First-principles data

We ran DFT-PBEsol on LaPb₂TaO₆ (C2/m) ((001) biaxial strain, ε = +3%) and found that its lattice constant a is 10.34 Å, its lattice constant b is 6.069 Å, its lattice constant c is 6.047 Å, its density is 8.919 g/cm³, its mean distance to the nearest neighbour is 2.154 Å and its shortest distance from O to its first shell of neighbours is 1.992 Å.
When AuFeV₂O₇ (C2) is calculated with DFT-PBE, the lattice constant a is 7.280 Å, the lattice constant b is 8.260 Å, the lattice constant c is 5.088 Å, the density is 5.282 g/cm³, the mean distance to the nearest neighbour is 1.784 Å and the β of the conventional cell is 106.5 °.